Computed values

crystal; space group; system; method; remark; result
rhombohedral Y5Sc3Sb6As2; R-3m, #166; -; PET-OMAD-S+D3(BJ) (machine-learned potential); -; V/N 24.9 Å³ per atom
K2NiH4; I4/mmm; -; HSE06; -; calculated band gap Eg 0.00 eV
Ca5Au4Al; P4/mmm; -; MS-B86bl; -; calculated band gap Eg 0.00 eV
rhombohedral Rb2CaSe2O8; R-3m, #166; (0001) biaxial strain, ε = -1.5%; PET-OMat-S (machine-learned potential); -; "total energy per atom referenced to zero strain 1.884 meV per atom; avg. in-plane stress (+ = tension) -1.262 GPa"
CrCo2B4; Immm; -; TM; -; V/N 7.5 Å³ per atom
monoclinic ScAlN2; C2/m, #12; -; PBEsol; without LO-TO splitting; highest phonon wavenumber at q = 0 (without LO–TO splitting) 712 cm^-1
Co2Pt; P-3m1; +1% biaxial strain in the (0001) plane; PBEsol+SOC; -; calculated band gap Eg 0.00 eV
triclinic CuAgCdGeSe2Te2; P1, #1; -; PBEsol; -; ΔEf -0.20 eV/atom